RPBE gives the coherent interface of Al(111) with Ti-terminated TiN(111) (matched at 1:1 surface cells, rotated by 0°, TiN strained by -5.6% and -5.6%) (remark: not checked against measurements; an idealized interface; the partner is strained, as a thick film wouldn't be) a W_sep, cleavage plane in Al behind its interfacial layer of 1.64 J/m².

r2SCAN+rVV10 gives the coincidence interface of Al(111) with Al-terminated α-Al2O3(0001) (3:1 surface unit cells, twist angle 30°, in-plane strain in Al2O3 of 2.8% and 2.8%) (remark: not checked against measurements; an idealized interface) a W_sep, cleavage plane in Al behind its interfacial layer of 2.01 J/m².